fluorite-type CoSi₂, at p = 4.5 GPa / DFT-PBE / density of states N(E) averaged over approximately E_F ± 0.2 eV: 0.343 states/eV per atom / Fermi velocity averaged over the Fermi surface: 7.467 10⁵ m/s